compound & space group & system & method & remark & energy of substitution [eV] \\
\hline
intermetallic Ag$_{12}$Ga$_3$Sn & P4/mmm & lithium replacing gallium ($\mathrm{Li_{Ga}}$) (site 2 of 2), site fraction 1/6 & DFT (LDA) & doubtful: it includes the strain energy of another functional's geometry & -0.60 \\
In6P2AsSb3 & Pmm2 & Cd substituting for In (site 6 of 6), 1 in 12 & PBEsol+D3(BJ) & doubtful: it includes the strain energy of another functional's geometry & 0.64 \\